Simulation summary

formula	symmetry	case	functional	result
monoclinic Hf5TiRh8In2	P2/m	+2.4% (100) biaxial strain	GGA-PBEsol	theoretical band gap 0.00 eV
cubic IrBiSe	P213	uniaxial strain ε = -1.6% along [111]	MS1	electron effective mass 0.25 m_e